Computed values

HSE gives an Al atom occupying a Ge lattice site (site 2 of 2) in PtLa8Ge5 [No. 82] (substitution level 1/10) (remark: doubtful: it includes the strain energy of another functional's geometry) a ΔE_sub of 1.85 eV.
PET-OMat-S (machine-learned potential) gives Ni2CoB [No. 1] a cell volume per atom of 9.2 Å3/atom.
GGA-PBEsol predicts that Al4Co4Rh2Ru2Ti3Ta [No. 42] has a ρ of 8.544 g/cm³, a mean distance to the closest neighbouring atom of 2.560 angstrom, a lattice constant a of 8.380 angstrom, a b-axis lattice constant of 8.380 angstrom, a length of lattice vector c of 11.91 angstrom and a mean separation ⟨d⟩ between titanium and its 8 closest neighbors of 2.566 angstrom.
r2SCAN+D3(BJ)-ATM+SOC predicts that AgLa2Sr(110) surface [No. 99] (8.0 Å thick film) has a surface energy γ of 0.71 J/m2.
r2SCAN+D3(BJ)-ATM gives a Pt atom occupying a vanadium lattice site in scheelite-type VLuO4 [No. 88] (substitution level 1/4) a total spin magnetic moment of the cell of 1 Bohr magnetons and a largest single-site spin moment (m_max) of 0.346 Bohr magnetons.
r²SCAN gives a Sb atom occupying a Mg lattice site in MgRbCl3 [No. 221] (substitution level 1/7) a ΔE_sub of 6.24 eV.
HSE predicts that a neutral missing Mg atom in Cu3NiMg2 [No. 166] (24 atoms/cell) has a D(E) averaged from about 0.4 eV below to about 0.4 eV above EF of 0.302 states/eV per atom.
GGA-PBEsol predicts that Ti2ScLaO6 [No. 146] has a net magnetization of 0.20 μB/atom.